Calculated properties

formula & symmetry & case & theory & remark & result \\
\hline
V-Cu compound V3Cu2 & I4/mmm, tetragonal & (001) face, 13.7 Å thick & PET-OMat-S (machine-learned potential) & - & surface formation energy 1.93 J m-2 \\
Ge2Sb4STe7 & Cm & neutral Sb vacancy (site 2 of 4), 42-atom cell, from the pure elements & HSE06 & doubtful: it includes the strain energy of another functional's geometry & defect formation energy 1.37 eV \\
ruthenium oxide RuO2 & P4_2/mnm, tetragonal & Zr-on-Ru substitution, 1/8 substitution & LAK & - & DOS near EF (about ±0.4 eV) 0.569 states/eV per atom \\
Fe-Ga compound Fe5Ga & C2/m, monoclinic & (100) face, 13.8 Å thick & r2SCAN & - & surface formation energy 2.46 J m-2 \\